Calculations on Ca2HgZnS4 [R3m] with r²SCAN yield an electron effective mass of 0.22 m0.

With MGGAC, we obtain for Cd6Zn2Se5Te3 [P3m1] an electron effective mass of 0.17 m0.

With r²SCAN, we obtain for PbCd4Te4Se [Imm2] an electron effective mass of 0.36 m0.

Calculations on scandium arsenate [P2/c] with LDA yield an electron effective mass of 0.87 m0.